DFT results

Co2PtNi2Al5 in P4mm, neutral Al-on-Ni antisite (site 1 of 2), 40-atom cell, from the pure elements
functional: hybrid DFT (HSE06)
remark: doubtful: it includes the strain energy of another functional's geometry
E_f: 2.1 eV

Au3NiLa2Ge4 in P-4m2, #115, neutral germanium vacancy (site 2 of 3), 30-atom host supercell, chemical potentials taken from the elemental phases
functional: PET-OMAD-S (machine-learned potential)
E_f: 0.4 eV

AlCu3Nb2 in P63/mmc, #194, neutral copper on the aluminum site, 36-atom host supercell, chemical potentials taken from the elemental phases
functional: DFT (PBEsol)
E_f: 1.2 eV

ordered CdS0.5Se0.5 in Pmmn, #59, neutral selenium on the sulfur site, 32-atom host supercell, chemical potentials taken from the elemental phases
functional: DFT (LDA)
remark: doubtful: it includes the strain energy of another functional's geometry
E_f: 0.2 eV

Al6AsSb5 in Cm, #8, neutral aluminum vacancy (site 1 of 6), 48-atom host supercell, chemical potentials taken from the elemental phases
functional: DFT (r2SCAN)
remark: doubtful
E_f: 3.0 eV

PdIrCa6Sr2 in Fm-3m, #225, neutral palladium self-interstitial, 30-atom host supercell, chemical potentials taken from the elemental phases
functional: OFR2
remark: doubtful: it includes the strain energy of another functional's geometry
E_f: -0.8 eV

W3CrCN3 in P3m1, neutral N interstitial, 32-atom cell, from the pure elements
functional: hybrid DFT (HSE06)
remark: doubtful: it includes the strain energy of another functional's geometry
E_f: 2.7 eV

Sr2AgBi in Fm-3m, neutral Sr vacancy, 32-atom cell, from the pure elements
functional: hybrid DFT (HSE06)
remark: doubtful: it includes the strain energy of another functional's geometry
E_f: 1.9 eV

UNi2P2 in I4/mmm, neutral P vacancy, 25-atom cell, from the pure elements
functional: DFT (r2SCAN)
remark: doubtful
E_f: 2.4 eV

ordered PbS0.25Se0.75 in Pmm2, #25, neutral copper interstitial, 32-atom host supercell, chemical potentials taken from the elemental phases
functional: r2SCAN+rVV10
E_f: 1.3 eV

AlRu2La2 in Immm, #71, neutral ruthenium vacancy, 35-atom host supercell, chemical potentials taken from the elemental phases
functional: DFT (PBEsol)
E_f: 0.8 eV

Ti2WMoTe8 in P-6m2, neutral Te vacancy (site 1 of 4), 48-atom cell, from the pure elements
functional: DFT (r2SCAN)
remark: doubtful: it includes the strain energy of another functional's geometry
E_f: 1.0 eV

In2ZnTi9 in P4/mmm, #123, neutral indium vacancy, 24-atom host supercell, chemical potentials taken from the elemental phases
functional: SOGGA
remark: doubtful: it includes the strain energy of another functional's geometry
E_f: 3.9 eV

V4NbTi in F-43m, #216, neutral vanadium on the titanium site, 24-atom host supercell, chemical potentials taken from the elemental phases
functional: DFT (r2SCAN)
E_f: 0.2 eV

Zr5C4N in C2/m, neutral Zr vacancy (site 3 of 3), 30-atom cell, from the pure elements
functional: MACE-MPA-0 (machine-learned potential)
E_f: 7.6 eV

ordered WS0.5Se0.5Te in P3m1, #156, neutral tungsten vacancy (next to 3 S and 3 Se), 24-atom host supercell, chemical potentials taken from the elemental phases
functional: DFT (r2SCAN)
remark: doubtful: it includes the strain energy of another functional's geometry
E_f: 4.9 eV

CuAsSe in Pnma, #62, neutral copper self-interstitial, 24-atom host supercell, chemical potentials taken from the elemental phases
functional: vdW-DF-C09
E_f: 1.2 eV

MnO2 in Fd-3m, neutral F interstitial, 24-atom cell, O-rich
functional: hybrid DFT (HSE06)
remark: not the ground state; doubtful: it includes the strain energy of another functional's geometry
E_f: 2.3 eV

La2PtAu3Al4 in P-4m2, neutral Au-on-La antisite, 30-atom cell, from the pure elements
functional: PET-OMAD-S (machine-learned potential)
E_f: 3.0 eV

TaW3S3Se5 in P3m1, neutral Ta-on-W antisite (next to 6 Se), 36-atom cell, from the pure elements
functional: rev-vdW-DF2
E_f: -0.6 eV

Zn2ZrSc in Fm-3m, #225, neutral zinc on the scandium site, 32-atom host supercell, chemical potentials taken from the elemental phases
functional: DFT (LDA)
remark: doubtful: it includes the strain energy of another functional's geometry
E_f: 1.1 eV

MgCd2Zn3O6 in Pm, neutral H interstitial, 24-atom cell, from the pure elements
functional: DFT (r2SCAN)
E_f: 0.6 eV

Ru2ScP2 in I4/mmm, #139, neutral argon interstitial, 25-atom host supercell, chemical potentials taken from the elemental phases
functional: DFT (r2SCAN)
E_f: 9.1 eV

In7Ir3 in Im-3m, #229, neutral iridium vacancy, Ir-rich limit, 40-atom supercell
functional: OFR2
remark: doubtful: it includes the strain energy of another functional's geometry
E_f: 0.7 eV